At the DD-PBE0 on HSE06 geometries level, the complex formed by hafnium-site lanthanum and hafnium-site scandium in m-hafnium dioxide (charge -1, spin 1/2, about C1 symmetry, nucleus: Hf with 7 O at 2.05 to 2.22 Å, 3.05 Å from the atom with the most spin) (remark: this charge is never the stable one; the isotropic part lacks core polarization) shows an isotropic hyperfine coupling constant of ¹⁷⁷Hf of -8.01 MHz and a ¹⁷⁷Hf anisotropic hyperfine parameter b (A∥ = a + 2b) of -0.38 MHz.

At the PBEsol on HSE06 geometries level, the complex formed by hafnium-site tantalum and a vacancy on the oxygen sublattice in ordered Hf₀.₅Zr₀.₅O₂ (space group Pc, no. 7) (polar orthorhombic phase, Hf and Zr in alternate (001) planes, charge -2, spin 1/2, on the O site with 1 Hf and 2 Zr at a mean 2.11 Å, about C1 symmetry, nucleus: Hf with 7 O at 2.05 to 2.27 Å, 3.45 Å from the atom with the most spin) (remark: hardly checked against measurements for such a metal; the isotropic part lacks core polarization) shows an isotropic hyperfine coupling constant of ¹⁷⁷Hf of 4.93 MHz and a ¹⁷⁷Hf anisotropic hyperfine parameter b (A∥ = a + 2b) of 0.16 MHz.

At the DD-PBE0 on HSE06 geometries level, the complex formed by oxygen-site fluorine and oxygen-site nitrogen in hafnon (hafnium orthosilicate) (charge +1, spin 1/2, about Cs symmetry, nucleus: Hf with 6 O at 2.03 to 2.23 Å, 1 N at 2.28 Å and 1 F at 2.31 Å, 2.28 Å from the atom with the most spin) (remark: the isotropic part lacks core polarization) shows an isotropic hyperfine coupling constant of ¹⁷⁷Hf of -16.8 MHz and a ¹⁷⁷Hf anisotropic hyperfine parameter b (A∥ = a + 2b) of -0.75 MHz.